Computed values

compound	symmetry	case	method	smallest-magnitude principal value of the ¹⁷O hyperfine tensor [MHz]	¹⁷O principal hyperfine coupling constant (middle by magnitude) [MHz]	largest-magnitude principal value of the ¹⁷O hyperfine tensor [MHz]	core-polarisation term of the isotropic ¹⁷O HFCC [MHz]
ordered Hf₀.₅Zr₀.₅O₂	Pc	N-W pair (N_O–W_Hf), polar orthorhombic phase, Hf and Zr in alternate (001) planes, charge -1, spin 1, on the O site with 2 Hf and 2 Zr at a mean 2.19 Å, about C1 symmetry, nucleus: O with 1 W at 2.06 Å, 1 Hf at 2.13 Å and 1 Zr at 2.14 Å, 2.06 Å from the atom with the most spin	HSE06 hybrid DFT	-0.36	1.58	6.73	1.32